dissociation of adsorbed CH₃CH(CH₃)NH into CH₃CH(CH₃)N* and H* on Si-terminated NiSi₂(111) was studied in harmonic transition-state theory on rev-vdW-DF2 (remark: this method missed its lab check on barriers), where its log₁₀ of the forward rate constant kf (s⁻¹) at 200 °C equals -3.7, its log₁₀ of the forward rate constant kf (s⁻¹) at 300 °C equals -0.9, its log₁₀ of the forward rate constant kf (s⁻¹) at 400 °C equals 1.1 and its common logarithm of the rate constant of the back reaction in s⁻¹ per site, at 300 °C and unit coverages equals 7.5.

Within harmonic transition-state theory on r²SCAN+rVV10//rev-vdW-DF2, the ring opening of adsorbed cyclo[BBB] to adsorbed BBB on Mo(321) (remark: the same calculation in rev-vdW-DF2 missed its lab check on barriers) is found to have a log₁₀ of the forward rate constant kf (s⁻¹) at 200 °C of 12.0, a log₁₀ of the forward rate constant kf (s⁻¹) at 300 °C of 12.2, a log₁₀ of the forward rate constant kf (s⁻¹) at 400 °C of 12.4 and a log10(k_−1/s⁻¹), reverse step, T = 300 °C of 9.2.

dissociation of adsorbed CH₃C(CH₂)NH₂ into CH₂C(CH₂)NH₂* and H* on Si-terminated CoSi₂(111) was studied in harmonic transition-state theory on rev-vdW-DF2 (remark: this method missed its lab check on barriers), where its log₁₀ of the forward rate constant kf (s⁻¹) at 200 °C equals 5.8, its log₁₀ of the forward rate constant kf (s⁻¹) at 300 °C equals 7.0, its log₁₀ of the forward rate constant kf (s⁻¹) at 400 °C equals 7.8, its common logarithm of the rate constant of the back reaction in s⁻¹ per site, at 300 °C and unit coverages equals 6.4 and its log₁₀ of the surface reaction probability per collision from the gas phase at 300 °C equals -0.6.

the reaction CH3C(C)(CH2)NH2* → CH3C(C)CH2* + NH2* on Mo/N-terminated β-Mo2N(001) was studied in harmonic transition-state theory on rev-vdW-DF2 (remark: this method missed its lab check on barriers), where its log₁₀ of the forward rate constant kf (s⁻¹) at 200 °C equals 4.6, its log₁₀ of the forward rate constant kf (s⁻¹) at 300 °C equals 6.4, its log₁₀ of the forward rate constant kf (s⁻¹) at 400 °C equals 7.7 and its common logarithm of the rate constant of the back reaction in s⁻¹ per site, at 300 °C and unit coverages equals 0.4.

SiFI(ads) → SiI(ads) + F(ads) on Si-terminated RhSi(011) (MnP type, axes b < a < c) was studied in harmonic transition-state theory on optB88-vdW//rev-vdW-DF2 (remark: the same calculation in rev-vdW-DF2 missed its lab check on barriers), where its log₁₀ of the forward rate constant kf (s⁻¹) at 200 °C equals 7.2, its log₁₀ of the forward rate constant kf (s⁻¹) at 300 °C equals 8.1, its log₁₀ of the forward rate constant kf (s⁻¹) at 400 °C equals 8.8 and its common logarithm of the rate constant of the back reaction in s⁻¹ per site, at 300 °C and unit coverages equals 8.5.

the reaction HCO* → CO* + H* on Ru(0001) was studied in harmonic transition-state theory on RPBE//rev-vdW-DF2 (remark: no saddle, as the path falls straight to the products), where its log₁₀ of the forward rate constant kf (s⁻¹) at 200 °C equals 13.0, its log₁₀ of the forward rate constant kf (s⁻¹) at 300 °C equals 13.1, its log₁₀ of the forward rate constant kf (s⁻¹) at 400 °C equals 13.1 and its common logarithm of the rate constant of the back reaction in s⁻¹ per site, at 300 °C and unit coverages equals 0.1.

the reaction COOH* → CO* + OH* on Al/Ir-terminated IrAl(110) was studied in harmonic transition-state theory on optB88-vdW//rev-vdW-DF2 (remark: the same calculation in rev-vdW-DF2 missed its lab check on barriers), where its log₁₀ of the forward rate constant kf (s⁻¹) at 200 °C equals 5.1, its log₁₀ of the forward rate constant kf (s⁻¹) at 300 °C equals 6.5, its log₁₀ of the forward rate constant kf (s⁻¹) at 400 °C equals 7.5 and its common logarithm of the rate constant of the back reaction in s⁻¹ per site, at 300 °C and unit coverages equals -2.6.

the reaction MoOI2* → MoI2* + O* on Si-terminated tetragonal MoSi2(112) was studied in harmonic transition-state theory on RPBE//rev-vdW-DF2, where its log₁₀ of the forward rate constant kf (s⁻¹) at 200 °C equals 9.7, its log₁₀ of the forward rate constant kf (s⁻¹) at 300 °C equals 10.2, its log₁₀ of the forward rate constant kf (s⁻¹) at 400 °C equals 10.6 and its common logarithm of the rate constant of the back reaction in s⁻¹ per site, at 300 °C and unit coverages equals 4.0.

Within harmonic transition-state theory on optB88-vdW//rev-vdW-DF2, the elementary step *OH → *H + *O on Ir(111) (remark: the same calculation in rev-vdW-DF2 missed its lab check on barriers) is found to have a log₁₀ of the forward rate constant kf (s⁻¹) at 200 °C of 4.4, a log₁₀ of the forward rate constant kf (s⁻¹) at 300 °C of 5.9, a log₁₀ of the forward rate constant kf (s⁻¹) at 400 °C of 7.0 and a common logarithm of the rate constant of the back reaction in s⁻¹ per site, at 300 °C and unit coverages of 2.9.

Within harmonic transition-state theory on rev-vdW-DF2, the C₂H₅* → CH₃* + CH₂* step on the Si-terminated IrSi(011) surface, indexed with b < a < c (remark: this method missed its lab check on barriers) is found to have a log₁₀ of the forward rate constant kf (s⁻¹) at 200 °C of -7.8, a log₁₀ of the forward rate constant kf (s⁻¹) at 300 °C of -4.2, a log₁₀ of the forward rate constant kf (s⁻¹) at 400 °C of -1.7 and a common logarithm of the rate constant of the back reaction in s⁻¹ per site, at 300 °C and unit coverages of -3.7.

Within harmonic transition-state theory on rev-vdW-DF2, dissociation of adsorbed SiCl₃ into SiCl₂* and Cl* on Si-terminated TaSi₂(10-12) (remark: this method missed its lab check on barriers) is found to have a log₁₀ of the forward rate constant kf (s⁻¹) at 200 °C of 10.4, a log₁₀ of the forward rate constant kf (s⁻¹) at 300 °C of 10.8, a log₁₀ of the forward rate constant kf (s⁻¹) at 400 °C of 11.1 and a common logarithm of the rate constant of the back reaction in s⁻¹ per site, at 300 °C and unit coverages of 8.5.

Within harmonic transition-state theory on rev-vdW-DF2, the reaction Ni(tmeda)Cl2* → Ni(CH3N(CH2)CH2CH2N(CH3)CH3)Cl2* + H* on Al/Ni-terminated NiAl(110) (tmeda: tetramethylethylenediamine) (remark: this method missed its lab check on barriers; the barrier may be too low, as DFT didn't follow the whole path) is found to have a log₁₀ of the forward rate constant kf (s⁻¹) at 200 °C of -0.1, a log₁₀ of the forward rate constant kf (s⁻¹) at 300 °C of 2.1, a log₁₀ of the forward rate constant kf (s⁻¹) at 400 °C of 3.7, a common logarithm of the rate constant of the back reaction in s⁻¹ per site, at 300 °C and unit coverages of -1.2 and a log₁₀ of the surface reaction probability per collision from the gas phase at 300 °C of -0.9.

Within harmonic transition-state theory on RPBE//rev-vdW-DF2, the dissociation of SiCl₂N(C(CH₃)(NCH₃))(CH₃)* into Me-amd* and SiCl₂* on the Ni-terminated δ-Ni₂Si(100) surface (axes b < a < c) (Me-amd: N,N'-dimethylacetamidinate) is found to have a log₁₀ of the forward rate constant kf (s⁻¹) at 200 °C of 7.2, a log₁₀ of the forward rate constant kf (s⁻¹) at 300 °C of 8.1, a log₁₀ of the forward rate constant kf (s⁻¹) at 400 °C of 8.7 and a common logarithm of the rate constant of the back reaction in s⁻¹ per site, at 300 °C and unit coverages of 8.8.

Within harmonic transition-state theory on RPBE//rev-vdW-DF2, dissociation of adsorbed CH₃CCC(CH₃)O into CH₃CCCCH₃* and O* on Al-terminated RuAl(100) is found to have a log₁₀ of the forward rate constant kf (s⁻¹) at 200 °C of -1.8, a log₁₀ of the forward rate constant kf (s⁻¹) at 300 °C of 0.6, a log₁₀ of the forward rate constant kf (s⁻¹) at 400 °C of 2.3, a common logarithm of the rate constant of the back reaction in s⁻¹ per site, at 300 °C and unit coverages of -2.1 and a log₁₀ of the surface reaction probability per collision from the gas phase at 300 °C of -2.3.

Within harmonic transition-state theory on RPBE//rev-vdW-DF2, the dissociation step *Ti(HCl)NCl₂ → *TiNCl₂ + *HCl on the (100) facet of TiN terminated by both N and Ti (remark: a bond is so stretched that an adsorbate may be little more than its pieces; freeing the products takes more than this barrier; a reactant or product has no intact minimum) is found to have a log₁₀ of the forward rate constant kf (s⁻¹) at 200 °C of 13.0, a log₁₀ of the forward rate constant kf (s⁻¹) at 300 °C of 13.0 and a log₁₀ of the forward rate constant kf (s⁻¹) at 400 °C of 13.0.

Within harmonic transition-state theory on RPBE//rev-vdW-DF2, the reaction CH2C(O)CHC(CH)O* + O* → CH2C(O)CHC(C)O* + OH* on Co(0001) is found to have a log10 k_fwd (s⁻¹ per site, unit coverages) at 200 °C of -1.6, a log10 k_fwd (s⁻¹ per site, unit coverages) at 300 °C of 0.9, a log10 k_fwd (s⁻¹ per site, unit coverages) at 400 °C of 2.8 and a common logarithm of the rate constant of the back reaction in s⁻¹ per site, at 300 °C and unit coverages of 4.2.